According to DFT-HSE06, P21/c ZrO2 co-doped with 6.25% Nb on the cation sublattice and 3.12% N on the anion sublattice (σ = 0, single SQS configuration, Zr30Nb2O62N2) (remark: not checked against measurements) has a minimum pseudocubic lattice parameter of 5.138 Å, an intermediate pseudocubic lattice parameter of 5.184 Å and a longest edge of the pseudocubic cell of 5.322 Å. According to ωB97M-V//ωB97X-D3(BJ), the gas-phase dissociative ionization e⁻ + BMeF2 → BMeF + F⁺ + 2 e⁻ (remark: not checked against measurements) has a thermodynamic threshold (T = 0 K) of 24.87 eV. According to DFT-r2SCAN, the 10 O atoms (those within 4 Å of the defect) at interstitial H (charge -1; as H on metal; nearest metals Ga at 1.6 Å, Ga at 2.0 Å, Ga at 2.8 Å, Zn at 3.3 Å and In at 3.4 Å) in a-InGaZnO4 at a low density of 4.75 g/cm³ (remark: not checked against measurements; a learned potential made the glass; usually not the lowest form at this charge; without the cell's charged background, about 0.2 eV higher per unit of positive charge) has an average defect-induced change in the initial-state O 1s binding energy of the same atoms of -0.20 eV. According to r2SCAN on HSE06 geometries, Al on Si's site next to interstitial C in diamond cubic Si in Fd-3m (charge 0, spin 1/2, about C2v symmetry, nucleus: Si with 4 Si at 2.36 to 2.37 Å, 4.95 Å from the atom with the most spin, mean of 4 alike) has a ∫(ρ↑ − ρ↓) dV over the atom's Voronoi cell of 0.002 electrons. At the scalar-relativistic ωB97M-V level, an isolated pair of neutral Os and Pb atoms (lowest electronic state found, spin-unrestricted) (remark: unlike r2SCAN's) shows a 2M_S at R = 0.5 Å of 0.00. At the HSE06-D3(BJ)//r2SCAN+rVV10 level, the reaction PCl3 → PCl2* + Cl* (opening one of the surface's Si-Ge bonds) on Si0.5Ge0.5(100)-2×1 surface with one chlorine atom bonded to each end of every dimer (simulation cell cross-section 1.22 nm²) (remark: r2SCAN+rVV10 missed its lab check on barriers; one random arrangement of the alloy) shows a barrier height measured from the adsorbed state of 2.15 eV and an energy of the transition state with respect to the separated reactants of 1.76 eV. According to one-shot HSE06 on r2SCAN+rVV10 orbitals and geometries, a polar o-phase (Pca21) Hf0.5Zr0.5O2 (011) film with 12 layers of metal ions and vacuum on both sides (1 O²⁻ per 75 Å² in excess on the positive surface with an equal deficit on the negative surface, 1×2 cell, Hf and Zr occupying alternate planes, polar along c) (remark: not checked against measurements; the k-mesh can miss a band edge) has an ionization energy I at the face with positive polarization charge of 6.56 eV, an ionization potential of the negatively polarized surface of 6.56 eV, an electron affinity of the positive polar surface of 1.91 eV, an electron affinity E_vac − E_C on the side with negative bound polarization charge of 1.91 eV and a calculated VBM–CBM gap (counting any surface states) of 4.7 eV. At the HSE06-D3(BJ)//r2SCAN+rVV10 level, the ligand transfer F* + HI → I* + HF, which hands I to a top Ga atom (originally bonded to 3 F and 2 O) on (010) surface of fluorinated β-Ga2O3, 11.6 F atoms/nm² (1.37 nm^2 surface supercell) (remark: r2SCAN+rVV10 missed its lab check on barriers; a higher saddle may lie on the way; the saddle covers only a later part of the step; the saddle may be that of another motion; the surface is metastable, as it has a lower form) shows an activation barrier from the start of the path of 0.10 eV and an E_TS − E_separated reactants of -0.88 eV. At the DFT-PBEsol level, Sb2 cluster adsorbed on the bare (100) surface of distorted cubic TaN (lowest-energy isomer identified, without surface reaction) (remark: the same calculation in r2SCAN+rVV10 missed its lab check; a soft, vacancy-free slab, unlike the real crystal) shows an average adatom–adatom binding energy per atom of the cluster, isolated-adatom reference (positive = attractive) of 0.23 eV, a dissociation energy for loss of one atom as an isolated adatom of 0.47 eV and a binding energy per atom relative to free atoms (positive = bound) of 3.48 eV. According to RPBE on r2SCAN geometries, vacancy-mediated migration of Mn in copper dialuminide (CuAl2) in I4/mcm (on the Al sublattice, in a pair with one Al vacancy) (remark: the same calculation in r2SCAN missed its lab check; an upper bound) has an activation energy for diffusion with a frozen-in vacancy concentration of 0.55 eV. According to B2GP-PLYP-D3(BJ)//ωB97X-D3(BJ), the gas-phase dissociation ZrF(NMe2) → Zr(NMe2) + F (remark: not checked against measurements; a ground state's spin is unsure) has a BDE(0 K) of 6.68 eV. At the r2SCAN+rVV10//rev-vdW-DF2 level, CH3CH2CH2CH2 on the mixed cobalt/silicon-terminated CoSi (100) surface (remark: the same calculation in rev-vdW-DF2 missed its lab check; the slab's lower magnetic state isn't used) shows an energy of formation from CH4(g) and H2(g) of 1.81 eV.